First-principles data

Calculations on the band of the bend of OH bonded to Si (mixed with the Si-O stretch of OH bonded to Si; motion of the slab's own bonds; 5 modes per cell) at the reacting site after the step O-HfCl3* + Me2NNH2 → O-HfCl2(NHNMe2)* + HCl (earlier: HfCl4 binds at O-H and loses Cl as HCl) on OH-terminated α-cristobalite SiO2(101) with 4.9 single Si-OH groups per nm² (1.6 nm² per periodic cell) with rev-vdW-DF2 (remark: such values missed their lab check in r2SCAN+rVV10; the product may have lower forms) yield a harmonic wavenumber (intensity-weighted mean) of 845 cm-1.